First-principles data

Compound & Symmetry & Case & Functional & Remark & Na 1s core-level binding energy shift relative to substitutional Na on the Ca site in charge state -1 [eV] & Na 1s BE shift due to initial-state effects, relative to the Na-on-Ca defect at q = -1 [eV] & Final-state relaxation contribution to the Na 1s BE shift (reference: Na on the Ca sublattice at charge -1) [eV] \\
\hline
CaF2 & Fm-3m & Na on Ca's site next to Y on Ca's site, charge 0, atom: Na with 8 F at 2.37 to 2.52 Å, part of the defect & r²SCAN ΔSCF & such values missed their lab check, which had only other elements & 0.50 & 0.51 & -0.01 \\